First-principles data

CH<sub>2</sub>C(C)CH<sub>2</sub>O(ads) → CH<sub>2</sub>C(C)CHO(ads) + H(ads) on the Ru(10-15) surface by harmonic transition-state theory on optB88-vdW//rev-vdW-DF2 (remark: the same calculation in rev-vdW-DF2 missed its lab check on barriers) → log10(k<sub>f</sub>/s⁻¹) at 200 °C 6.1, log10(k<sub>f</sub>/s⁻¹) at 300 °C 7.2, log10(k<sub>f</sub>/s⁻¹) at 400 °C 8.1, common logarithm of the rate constant of the back reaction in s⁻¹ per site, at 300 °C and unit coverages 4.0
amorphous-phase InGaZnO<sub>4</sub>, O atom (neighbours Ga at 1.87 Å (which has 4 O), Ga at 1.90 Å (4 O), In at 2.13 Å (5 O); 2.42 Å from the defect) at an O vacancy (charge +2; the missing O was bonded to 3 In and 1 Ga; nearest metals In at 2.2 Å, Ga at 2.4 Å, In at 2.4 Å, In at 2.6 Å and Ga at 3.4 Å), 1 eV smearing, energy calibration from the experimental ZnO peak position by LAK with a full core hole on r2SCAN geometries (remark: not checked against measurements; a learned potential made the glass) → O K-edge absorption cross section at the 1st of 3 peaks 1.09 Mb, σ<sub>abs</sub> at O K-edge peak 2 of 3 1.12 Mb, O K-edge absorption cross section at the 3rd of 3 peaks 0.66 Mb
unsupported (-101) nanosheet comprising 8 cationic layers of m-ZrO<sub>2</sub> (P21/c), relaxed in-plane lattice parameters, as-cut surface areas, clean surfaces by HSE06 on r2SCAN+rVV10 geometries (remark: not checked against measurements; the k-mesh can miss a band edge) → bulk-referenced electron affinity (average of the two surfaces) 2.27 eV
Mo (110), bare, tricarbonyl(cycloheptatriene)molybdenum adsorbed on a full inhibitor layer of butanethiol (bound by BuSH → C4H9S* + ½ H2; 5.9 per nm²), less one molecule per cell,, simulation cell cross-section 1.54 nm² by transition-state theory on r2SCAN+rVV10 (remark: not checked against measurements; with estimated vibrations) → E<sub>a</sub>(molecular desorption, 250 °C) in the Arrhenius rate law 0.52 eV, log10 of the attempt frequency for molecular desorption in s⁻¹ at 250 °C 17.9, decadic logarithm of the molecular desorption rate constant in s⁻¹ at 150 °C 11.7, decadic logarithm of the molecular desorption rate constant in s⁻¹ at 250 °C 12.9
the gas-phase dissociation RuCp(allyl)(CO) → RuCp(allyl) + CO by B2GP-PLYP-D3(BJ)//ωB97X-D3(BJ) (remark: not checked against measurements) → bond strength (BDE, 0 K) 2.34 eV
amorphous WO3 with 4.1 OH per nm² (a model of tungsten's native oxide), HfCl4 adsorbed on a full inhibitor layer of acetic acid (bound by AcOH + OH* → C2H3O2* + H2O; 3.4 per nm²), less one molecule per cell,, 1.46 nm² cell, gas at 10 Pa by transition-state theory on rev-vdW-DF2//r2SCAN+rVV10 (remark: not checked against measurements; a structure isn't fully relaxed; one patch of a glass that a learned potential made; with estimated vibrations) → log10 of the equilibrium fractional coverage of the molecular (non-dissociated) precursor state at 250 °C, ignoring its reactions -2.2
gaseous CoHF2⁺, quartet, rearranged, cation of: difluorohydridocobalt by ωB97X-D3(BJ) → zero point energy (ZPE) 0.345 eV
polar orthorhombic (Pca21) Hf<sub>0.5</sub>Zr<sub>0.5</sub>O<sub>2</sub> with N on 6.25% of the anion sites and compensating vacancies on 3.12% of the O sites, zero stress, single Hf<sub>16</sub>Zr<sub>16</sub>O<sub>58</sub>N<sub>4</sub> SQS, single domain, axis 1 ∥ long axis, axis 3 ∥ P (fluorite reference) by r2SCAN+rVV10 (remark: not checked against measurements) → elastic stiffness C<sub>44</sub> 76 GPa, elastic stiffness C<sub>55</sub> 78 GPa, elastic stiffness C<sub>66</sub> 105 GPa